Computed values

At the HSE06-D3(BJ)//r²SCAN+rVV10 with a CCSD(T) cluster correction level, the etch step (*O)SiF3 + HF(g) → *OH + SiF4(g) (HF breaking the last Si-O back bond; once the site has reacted with 2 HF) on α-SiO2 (cristobalite) (101) functionalized with 4.9 NH2 groups per nm² (cell area 1.63 nm²) (remark: not checked against measurements; the surface is metastable, as it has a lower form) shows an adsorption energy of the pre-reaction complex (negative if exothermic) of -0.71 eV, an E_rxn (non-interacting products minus non-interacting reactants) of 0.21 eV and an energy of the adsorbed products relative to the separated reactants of -0.21 eV.

According to RPBE//r²SCAN+rVV10, the reaction O-H* + Cu(dmap)2 → O-Cu(dmap)* + Hdmap (first ligand exchange; dmap = 1-dimethylamino-2-propoxo) on hydroxylated monoclinic HfO2(-111) with 2.3×10¹⁴ cm⁻² terminal and 2.3×10¹⁴ cm⁻² bridging OH groups (1.31 nm² supercell) (remark: not checked against measurements) has a precursor-state adsorption energy before reaction (negative = bound) of 0.57 eV, a reaction energy with both reactants and products at infinite separation of 0.36 eV, a reaction energy for the lowest-energy site found, between separated reactants and separated products of -0.22 eV, a reaction energy ΔE, separated reactants → adsorbed products (before desorption) of 0.22 eV and a desorption energy of the volatile product of 0.14 eV.

According to RPBE//r²SCAN+rVV10, the etch step (*Ge)3GeBr + NH3(g) → (*Ge)3Ge(NH2) + HBr(g) (NH3 replacing Br) on Ge(111) with a full layer of Br, one on each top Ge atom (1.25 nm² supercell) (remark: not checked against measurements) has an adsorption energy of the unreacted molecule (negative = exothermic) of 0.04 eV.